{"formula": "K3TaSe4", "sg": "Pnma", "xc": "r2SCAN meta-GGA", "r2SCAN gap without the coupling [eV]": 2.53}
{"formula": "KP5", "sg": "Pmc21", "xc": "r2SCAN meta-GGA", "r2SCAN gap without the coupling [eV]": 1.47}
{"formula": "Li8PtO6", "sg": "R-3", "xc": "r2SCAN meta-GGA", "r2SCAN gap without the coupling [eV]": 2.67}
{"formula": "ordered CsMg0.5Cd0.5As", "sg": "P-4m2", "xc": "r2SCAN meta-GGA", "r2SCAN gap without the coupling [eV]": 1.01}
{"formula": "MgNiO3", "sg": "Pnma", "xc": "r2SCAN meta-GGA", "r2SCAN gap without the coupling [eV]": 0.25}
{"formula": "Sr2P7I", "sg": "P213", "xc": "r2SCAN meta-GGA", "r2SCAN gap without the coupling [eV]": 2.35}
{"formula": "Ru2TiGe", "sg": "Fm-3m", "xc": "r2SCAN meta-GGA", "r2SCAN gap without the coupling [eV]": 0.07}
{"formula": "C4H4O2", "sg": "P-1", "xc": "r2SCAN meta-GGA", "r2SCAN gap without the coupling [eV]": 4.11}
{"formula": "CaHPO4·2H2O", "sg": "Cc", "xc": "r2SCAN meta-GGA", "r2SCAN gap without the coupling [eV]": 6.23}
{"formula": "Sr3GeSe4", "sg": "Pmn2_1", "xc": "r2SCAN meta-GGA", "r2SCAN gap without the coupling [eV]": 2.18}
{"formula": "KUTaO6", "sg": "Imma", "xc": "r2SCAN meta-GGA", "r2SCAN gap without the coupling [eV]": 2.04}